Computed values

crystal, space group, system, method, result
CdHgZnTe3, I4mm, at 1 GPa, PBEsol+D3(BJ), density of states within about 0.2 eV of the Fermi level 0.485 states/eV per atom
Ni3Au2Ga2, C2/m, on the lattice of Pd3Au2Ga2, DFT (PBEsol), density of states within about 0.2 eV of the Fermi level 0.634 states/eV per atom; shear modulus (Hill average) 12.51 GPa; Young's modulus (Hill average) 35.53 GPa; Poisson's ratio (Hill average) 0.420; longitudinal speed of sound in a polycrystal 2.904 km/s; transverse speed of sound in a polycrystal 1.078 km/s
GaTi2C MAX phase, P63/mmc, -3% biaxial strain in the (11-20) plane, DFT (r2SCAN), "density of states within about 0.2 eV of the Fermi level 0.331 states/eV per atom; energy relative to the unstrained cell 28.01 meV/atom; mean in-plane stress, positive in tension -11.35 GPa"
rhombohedral NiLaO3, -, "+3% biaxial strain in the (0001) plane, other dimensions held", BLYP, density of states within about 0.2 eV of the Fermi level 0.416 states/eV per atom
Nb4N3, Cmmm, -, DFT (PBEsol), density of states within about 0.2 eV of the Fermi level 0.442 states/eV per atom
FeNiAl2, P4/mmm, -, LDA+SOC, density of states within about 0.2 eV of the Fermi level 0.546 states/eV per atom
Co3Ni, I4/mmm, +2% uniaxial strain along [110], DFT (PBEsol), "density of states within about 0.2 eV of the Fermi level 1.007 states/eV per atom; spin polarisation near the Fermi level -71.08 %; largest spin moment on one atom 1.701 μB; energy relative to the unstrained cell 3.760 meV/atom; uniaxial stress, positive in tension 5.910 GPa"
Ga4NAs3, Cm, at 2.5 GPa, DFT-LDA, density of states within about 0.2 eV of the Fermi level 0.052 states/eV per atom
Pd5Cu3, P4/mmm, -, rVV10, density of states within about 0.2 eV of the Fermi level 1.093 states/eV per atom
TiW2Mn, P4/nmm, -, MGGAC, density of states within about 0.2 eV of the Fermi level 0.517 states/eV per atom
monoclinic Si7C, Pm, at 7.5 GPa, GFN1-xTB (tight binding), density of states within about 0.2 eV of the Fermi level 0.076 states/eV per atom
tetragonal Bi5InBa2, I4mm, -, optPBE-vdW, density of states within about 0.2 eV of the Fermi level 0.599 states/eV per atom